Simulation summary

monoclinic lanthanum yttrium oxide (LaY7O12) (C2/c) by HSE06, of the electrons alone, at long wavelengths -> birefringence magnitude 0.002, refr. index 1.894
M-type TaYO4 by r²SCAN, of the electrons alone, at long wavelengths -> birefringence magnitude 0.122, refr. index 2.072
gamma-Ca2SiO4 (Pnma) by r²SCAN, of the electrons alone, at long wavelengths -> birefringence magnitude 0.018, refr. index 1.680; vs measured: size of the birefringence 0.012 (γ), refractive index 1.642 (γ (olivine type), at 589 nm, least principal value)
FeNdO3 perovskite by HSE06, on the structure from r²SCAN, of the electrons alone, at long wavelengths -> birefringence magnitude 0.025, refr. index 2.266; vs measured: size of the birefringence 0.08 (single crystal, at 0-2.0 THz, between a and c axes, negligible temperature dependence, THz time-domain spectroscopy)